Simulation summary

[r²SCAN+rVV10] α-cristobalite SiO2(101) with 4.9 single silanols per nm², band of the Zr-N stretch of N bonded to two C and Zr (mixed with the rock of CH3 bonded to N; one mode per cell) at the reacting site after the step Hf-O-H* + Zr(NMe2)4 → Hf-O-Zr(NMe2)3* + HNMe2 (earlier: HfCl4 binds at O-H and loses Cl as HCl, then H2O replaces the grafted group's Cl with OH, releasing HCl (three times)), 1.6 nm² cell (remark: the product may have lower forms): mean length of the stretching bonds = 2.050 Å, Cartesian force constant between the bond's two atoms (along the bond) = 16.2 eV/Å², share of the named motion in the band = 37 %